Calculated properties

MnFeSSe (Pmm2), two-dimensional (2D) nanosheet, layer count 2
functional: rVV10
remark: doubtful: the run may have ended in a false, metastable or unconverged electronic or spin state
N(E) within ~0.2 eV of E<sub>F</sub>: 1.044 states/eV per atom
spin polarization near the Fermi level: -58.20 %
largest single-site spin moment (m<sub>max</sub>): 1.393 μ_B

PtCuSn<sub>2</sub>, slab cut parallel to the (10-10) plane, ~11 Å thick, outermost Sn replaced by Ge
functional: DFT-LDA
N(E) within ~0.2 eV of E<sub>F</sub>: 0.501 states/eV per atom

titanium monosilicide (TiSi) (Cmmm), (100) surface plane, film thickness 5.4 Å
functional: DFT-LDA
N(E) within ~0.2 eV of E<sub>F</sub>: 0.940 states/eV per atom

tetragonal WSi2 (I4/mmm), (100) surface, 6.5 Å film
functional: WC
N(E) within ~0.2 eV of E<sub>F</sub>: 0.711 states/eV per atom

NaMoSO(11-20) surface (R3m), film thickness 7.6 Å
functional: DFT (PBEsol)
N(E) within ~0.2 eV of E<sub>F</sub>: 0.366 states/eV per atom

bismuth arsenide (BiAs) (C2/m), (100) surface plane, film thickness 7.2 Å
functional: DFT (PBEsol)
N(E) within ~0.2 eV of E<sub>F</sub>: 0.231 states/eV per atom

TiGa<sub>3</sub>, slab cut parallel to the (100) plane, ~8 Å thick, outermost Ga replaced by Ge
functional: DFT (PBE)
N(E) within ~0.2 eV of E<sub>F</sub>: 0.479 states/eV per atom

tetragonal rutile vanadium dioxide(100) surface, film thickness 4.6 Å
functional: DFT-LDA
N(E) within ~0.2 eV of E<sub>F</sub>: 0.438 states/eV per atom
spin polarization near the Fermi level: 94.69 %
largest single-site spin moment (m<sub>max</sub>): 1.006 μ_B

Co<sub>2</sub>PtNi<sub>2</sub> (R3m)
functional: DFT (PBEsol)
N(E) within ~0.2 eV of E<sub>F</sub>: 1.223 states/eV per atom
spin polarization near the Fermi level: -72.02 %
largest single-site spin moment (m<sub>max</sub>): 1.775 μ_B

LaNi<sub>2</sub>Ge<sub>2</sub>(100) surface (I4/mmm), film thickness 6.2 Å
functional: DFT-LDA
remark: doubtful
N(E) within ~0.2 eV of E<sub>F</sub>: 0.725 states/eV per atom

TiGeSi(001) surface (C2/c), film thickness 8.7 Å
functional: DFT (PBE)
N(E) within ~0.2 eV of E<sub>F</sub>: 0.785 states/eV per atom

LiZn<sub>3</sub> (P6<sub>3</sub>/mmc)
functional: DFT (PBE)
N(E) within ~0.2 eV of E<sub>F</sub>: 0.262 states/eV per atom

CoNi<sub>2</sub>Si<sub>6</sub>(100) surface (Immm), film thickness 5.7 Å
functional: DFT (r2SCAN)
remark: doubtful
N(E) within ~0.2 eV of E<sub>F</sub>: 0.472 states/eV per atom

AlCu, slab cut parallel to the (100) plane, ~11 Å thick, outermost Al replaced by In
functional: DFT (r2SCAN)
N(E) within ~0.2 eV of E<sub>F</sub>: 0.307 states/eV per atom

palladium (Pd), slab cut parallel to the (001) plane, ~10 Å thick, outermost Pd replaced by Cu
functional: DFT (PBE)
N(E) within ~0.2 eV of E<sub>F</sub>: 1.152 states/eV per atom

CoPd (R-3m)
functional: DFT (PBEsol)
N(E) within ~0.2 eV of E<sub>F</sub>: 1.104 states/eV per atom
mean Fermi velocity ⟨v<sub>F</sub>⟩: 3.530 10⁵ m/s
spin polarization near the Fermi level: -74.33 %
largest single-site spin moment (m<sub>max</sub>): 1.890 μ_B
observed: CoPd (phase not stated): ordered moment = 2 μB (for Co, neutron diffraction)